DFT results

vacancy-compensated Sr-doped Pca2₁ ZrO2, Sr on 3.12% of cation sites and vacancies on 1.56% of O sites ((111) film, -1% biaxial strain, Zr31SrO63 SQS cell, homogeneous polarization switching via the tetragonal phase) was studied in HSE06 on r2SCAN+rVV10 geometries, where its calculated band gap (at the transition state) equals 5.20 eV.

rutile TiO2 ((001) film at -3% biaxial strain, space group P42/mnm) was studied in HSE06 on r2SCAN+rVV10 geometries (remark: not checked against measurements), where its calculated band gap equals 3.50 eV.

Within DFT-LDA, cation–anion co-doped tetragonal Hf0.5Zr0.5O2 (P42/nmc) with Ta on 6.25% of cation sites and N on 3.12% of anion sites (zero external stress, random alloy modelled by one Hf15Zr15Ta2O62N2 SQS) (remark: not checked against measurements) is found to have a calculated band gap (counting any defect levels) of 3.70 eV.

Ge-doped tetragonal Hf0.25Zr0.75O2 (P42/nmc) with 6.25% of the cation sites substituted (zero external stress, random alloy modelled by one Zr23Hf7Ge2O64 SQS) was studied in DFT-LDA (remark: not checked against measurements), where its calculated band gap (counting any defect levels) equals 4.10 eV.